Crystal, Symmetry, Case, Method, Result
Pb2HfTiO6, P4/mmm, -, DFT (PBE), enthalpy of formation -2.4 eV/atom
full-Heusler Co2MnGa, -, "+4.5% [110] uniaxial strain, lateral dimensions fixed", DFT (PBEsol), ⟨dNN⟩ 2.438 Å; shortest Co nearest-neighbour distance 2.437 Å; d_max from Co to its first coordination shell 2.515 Å
CuBiO3, R-3c, -, SevenNet-l3i5 (machine-learned potential), enthalpy of formation -0.7 eV/atom
Zn3S2Se, P3m1, ε_biax = +1.2% in the (0001) plane, Stillinger-Weber (force field), ΔE vs. the undeformed cell 2.416 meV per atom; average in-plane stress (tensile positive) 1.555 GPa